According to r2SCAN, Ca3Mg9Pd2 (Immm) has a V/N of 24.2 Å3/atom.
According to r2SCAN, Fe1 Hf4 Ni1 (No. 97) has a density of states at the Fermi energy of 0.96 per eV per atom.